Computed values

Compound & Case & Theory & Remark & Result \\
\hline
first intermediate in the aqueous cleavage of the Si-H bond of Si(SiH3)(OH)2-H (a cluster model of silicon) by NH2O⁻ & 3 further explicit waters, etchant at 1 mol/L, associative path; at this point: adduct & B3LYP-D4/C-PCM & - & interatomic distance r(Si-H) for the bond to the departing group 1.498 Å \\
Co(0001) (clean surface) & ordered monolayer of the alcohol C18H38O (R-OH → RO* + ½ H2, R = octadecyl), packing density 3.81 molecules/nm², 1 per supercell & optB88-vdW on rev-vdW-DF2 geometries & not checked against measurements & average reaction energy per adsorbate (uncoated surface and gas as reference, negative = favourable) -2.91 eV \\